Computed values

hydrogen-terminated silicon (111) with one Si-H bond per top-layer atom, etch step (*Si)GeF3 + H2O(g) → *SiH + GeF3(OH)(g) (H2O breaking the last Ge-Si back bond), computational cell spanning 1.15 nm² in the surface plane | HSE06-D3(BJ)//r2SCAN+rVV10 with a ωB97M-V cluster correction (remark: not checked against measurements) | ΔE_ads prior to reaction (< 0 when bound): -0.30 eV | overall reaction energy (isolated reactants to isolated products): 0.54 eV | E(adsorbed products) − E(separated reactants): 0.25 eV | desorption energy of the gas-phase product: 0.29 eV
non-crystalline SiO2 with free OH at an areal density of 1.4 nm⁻², etch step (*O)3SiF + HCl(g) → (*O)2SiClF + *OH (HCl breaking the Si-O back bond), at the Si atom initially bonded to one F (1.58 Å) and three O (1.62, 1.64, 1.66 Å), 1.66 Å bond cleaved, 1.45 nm² surface cell | HSE06-D3(BJ)//r2SCAN+rVV10 with a CCSD(T) cluster correction (remark: not checked against measurements; one patch of a glass that a learned potential made; one site of one small amorphous model; the surface is metastable, as it has a lower form) | ΔE_ads prior to reaction (< 0 when bound): -0.30 eV | E_rxn (product minus isolated reactants): -1.10 eV